PBEsol on HSE06 geometries predicts that Lu on Hf's site next to Ta on Hf's site in monoclinic HfO2 (P21/c) (charge -1, spin 1/2, about C1 symmetry, nucleus: Hf with 7 O at 2.01 to 2.27 Å, 3.39 Å from the atom with the most spin) has a net spin on the atom (in its Voronoi cell) of 0.018 electrons.